Within PET-OMat-S (machine-learned potential), tetragonal Ni2AuZn (I4/mmm) is found to have a Voigt–Reuss–Hill shear modulus of 46.57 GPa, a Hill Young's modulus E_H of 127.0 GPa, an elastic stiffness constant C11 of 207.7 GPa, an elastic stiffness constant C12 of 111.5 GPa, an elastic stiffness constant C13 of 143.9 GPa and an elastic stiffness constant C33 of 180.6 GPa.
Within PET-MAD-S 1.6 (machine-learned potential), InGa5AsBi5 (P3m1) is found to have a Voigt–Reuss–Hill shear modulus of 25.25 GPa, a Hill Young's modulus E_H of 63.71 GPa, an elastic stiffness constant C11 of 83.05 GPa, an elastic stiffness constant C12 of 28.45 GPa, an elastic stiffness constant C13 of 22.04 GPa and an elastic stiffness constant C33 of 89.52 GPa.
Fe2O3 (Ia-3) was studied in r²SCAN (remark: doubtful), where its Voigt–Reuss–Hill shear modulus equals 77.49 GPa, its Hill Young's modulus E_H equals 205.7 GPa, its elastic stiffness constant C11 equals 302.1 GPa, its elastic stiffness constant C12 equals 146.4 GPa, its elastic stiffness constant C44 equals 77.25 GPa and its Poisson's ratio (Voigt–Reuss–Hill average) equals 0.327. When Fe2O3 (hematite, R-3c) is measured, the shear modulus is 91 GPa (298 K), the Young's modulus is 200 GPa (approximate) and the Poisson's ratio is 0.308 (polycrystal, 298 K, ultrasonic interferometry).
Within GGA-PBEsol, tetragonal CaGeTe2 (P4/mmm) is found to have a Voigt–Reuss–Hill shear modulus of 27.94 GPa, a Hill Young's modulus E_H of 69.87 GPa, an elastic stiffness constant C11 of 88.61 GPa, an elastic stiffness constant C12 of 45.15 GPa, an elastic stiffness constant C13 of 10.53 GPa and an elastic stiffness constant C33 of 110.8 GPa.